Calculated properties

clean Cu(111) compared with amorphous Al<sub>2</sub>O<sub>3</sub> with an OH density of 7.2 nm⁻², initial uptake of pentakis(dimethylamido)tantalum with no inhibitor, precursor partial pressure 10 Pa
functional: transition-state theory on r²SCAN+rVV10 (no better than guessing on published processes)
remark: this method missed its lab check on sticking probabilities; first steps on ideal surfaces, not a film's selectivity; one patch of a glass that a learned potential made; the slab has a lower form; this approach missed its lab check on selectivity; uptake on Cu(111) may be too high
log10(R_Cu(111)/R_Al<sub>2</sub>O<sub>3</sub>) for uptake at 150 °C: 0.0
log10(R_Cu(111)/R_Al<sub>2</sub>O<sub>3</sub>) for uptake at 250 °C: 0.0
log10(R_Cu(111)/R_Al<sub>2</sub>O<sub>3</sub>) for uptake at 350 °C: -0.2

bare rutile TiO2(110), ordered monolayer of the phosphonic acid C12H27O3P (R-PO(OH)2 → RPO3H* + H*, R = dodecyl, H* on a surface anion), 5.23 molecules per nm², 2 per cell
functional: BEEF-vdW on rev-vdW-DF2 geometries
remark: not checked against measurements; sensitive to the slab's thickness; not every molecule is bonded to the surface; protons moved, so the layer isn't quite the equation's product
grafting energy per molecule from the vapour onto the ungrafted surface (favourable when negative): -1.95 eV